DFT results

formula & symmetry & functional & density of states within about 0.4 eV of the Fermi level [states/eV per atom] & largest spin moment on one atom [μB] & largest orbital moment on one atom, in size [μB] \\
\hline
VCr$_2$Rh$_9$ & #164 & PBEsol+SOC & 0.983 & 1.905 & 0.016 \\